DFT results

tetragonal (P42/nmc) ZrO2 with Nb on 12.5% of the cation sites and N on 6.25% of the anion sites, stress-free, one quasi-random Zr28Nb4O60N4 cell by r²SCAN+rVV10 (remark: not checked against measurements) -> Hill bulk modulus 185 GPa, Hill shear modulus 60 GPa
12.5 cat.% Y-doped monoclinic (P21/c) ZrO2 with charge-compensating vacancies on 3.12% of the oxygen sites and the dopants filling consecutive cation planes perpendicular to the c axis of the polar phase, stress-free, Zr28Y4O62 cell by r²SCAN+rVV10 (remark: not checked against measurements) -> Hill bulk modulus 185 GPa, Hill shear modulus 85 GPa
ZrO2 (polar orthorhombic, Pca2_1) co-doped with Y on 12.5% and Ti on 6.25% of cation sites, with charge-compensating vacancies on 3.12% of the O sublattice, stress-free, one quasi-random Zr26Y4Ti2O62 cell by PBEsol (remark: not checked against measurements; the polar phase is strongly distorted) -> Hill bulk modulus 199 GPa, Hill shear modulus 84 GPa
(La, Mo)-codoped t-HfO2 (P42/nmc) with dopants on 6.25% and 3.12% of cation sites, respectively, stress-free, one quasi-random Hf29La2MoO64 cell by r²SCAN+rVV10 (remark: not checked against measurements; the tetragonal cell is distorted, and is tetragonal only on average) -> Hill bulk modulus 207 GPa, Hill shear modulus 71 GPa
monoclinic (P21/c) HfO2 with Ga on 12.5% of the cation sites and Nb on 12.5% of the cation sites, stress-free, one quasi-random Hf24Ga4Nb4O64 cell by r²SCAN+rVV10 (remark: not checked against measurements) -> Hill bulk modulus 206 GPa, Hill shear modulus 89 GPa
polar orthorhombic ZrO2 (space group 29) with cation-site Gd at 12.5% and compensating O vacancies on 3.12% of the O sublattice, stress-free, one quasi-random Zr28Gd4O62 cell by HSE06 (remark: not checked against measurements; a more distorted form of the stress-free polar phase is lower) -> Hill bulk modulus 199 GPa, Hill shear modulus 89 GPa
Ge-doped, O-deficient polar orthorhombic Pca2_1 ZrO2 with Ge on 6.25% of cation sites and uncompensated vacancies on 1.56% of O sites, stress-free, one quasi-random Zr30Ge2O63 cell by r2SCAN (remark: not checked against measurements) -> Hill bulk modulus 185 GPa, Hill shear modulus 92 GPa
HfO2 (polar orthorhombic, Pca2_1) co-doped with Al on 3.12% and Gd on 3.12% of cation sites, with charge-compensating vacancies on 1.56% of the O sublattice, stress-free, one quasi-random Hf30AlGdO63 cell by r2SCAN (remark: not checked against measurements) -> Hill bulk modulus 203 GPa, Hill shear modulus 104 GPa
Y,H-codoped polar orthorhombic Hf0.5Zr0.5O2 (Pca2₁) with Y on 3.12% of cation sites and H on 1.56% of anion sites, stress-free, one quasi-random Zr16Hf15YO63H cell by r²SCAN+rVV10 (remark: not checked against measurements) -> Hill bulk modulus 218 GPa, Hill shear modulus 112 GPa
polar orthorhombic (Pca21) Hf0.5Zr0.5O2 with Y on 12.5% of the cation sites, Ti on 6.25% of the cation sites and compensating vacancies on 3.12% of the O sites, stress-free, one quasi-random Hf13Zr13Y4Ti2O62 cell by r²SCAN+rVV10 (remark: not checked against measurements) -> Hill bulk modulus 211 GPa, Hill shear modulus 91 GPa
polar orthorhombic (Pca21) ZrO2 with Gd on 3.12% of the cation sites and Ta on 3.12% of the cation sites, stress-free, one quasi-random Zr30GdTaO64 cell by HSE06 (remark: not checked against measurements) -> Hill bulk modulus 203 GPa, Hill shear modulus 106 GPa
Si-doped t-HfO2 (P42/nmc) at 6.25% of cation sites, with dopants filling successive neighbouring cation planes perpendicular to the polar-phase b axis, stress-free, Hf30Si2O64 cell by r²SCAN+rVV10 (remark: not checked against measurements) -> Hill bulk modulus 211 GPa, Hill shear modulus 47 GPa
polar orthorhombic ZrO2 (space group 29) with cation-site Lu at 18.8% and compensating O vacancies on 4.69% of the O sublattice, stress-free, one quasi-random Zr26Lu6O61 cell by LDA (remark: not checked against measurements; the polar phase is strongly distorted) -> Hill bulk modulus 209 GPa, Hill shear modulus 86 GPa
Sc-doped m-Hf0.5Zr0.5O2 (space group P21/c), 6.25 cat.% Sc, with 1.56% compensating and 3.12% uncompensated vacancies on the O sites, stress-free, one quasi-random Hf15Zr15Sc2O61 cell by r²SCAN+rVV10 (remark: not checked against measurements) -> Hill bulk modulus 169 GPa, Hill shear modulus 91 GPa
polar orthorhombic (Pca21) Hf0.5Zr0.5O2 with Gd on 12.5% of the cation sites, Ti on 6.25% of the cation sites and compensating vacancies on 3.12% of the O sites, stress-free, one quasi-random Hf13Zr13Gd4Ti2O62 cell by LDA (remark: not checked against measurements; the polar phase is strongly distorted) -> Hill bulk modulus 217 GPa, Hill shear modulus 89 GPa
cation-codoped polar orthorhombic HfO2 containing Lu (12.5% of cation sites) and Nb (12.5% of cation sites), stress-free, one quasi-random Hf24Lu4Nb4O64 cell by PBEsol (remark: not checked against measurements) -> Hill bulk modulus 204 GPa, Hill shear modulus 106 GPa